Calculated properties

Ba₃SeF₃ (space group R3̄) by r2SCAN+rVV10 and r2SCAN => centre of the most intense infrared absorption band 166 cm-1, infrared intensity IIR of the strongest IR-active phonon 856 km/mol, combined IR intensity of all vibrational modes 1963 km/mol, max. polar LO freq. 300 cm-1
GdNbO4 (space group I41/a) by r2SCAN and HSE06 => centre of the most intense infrared absorption band 642 cm-1, infrared intensity IIR of the strongest IR-active phonon 3190 km/mol, combined IR intensity of all vibrational modes 6434 km/mol, max. polar LO freq. 840 cm-1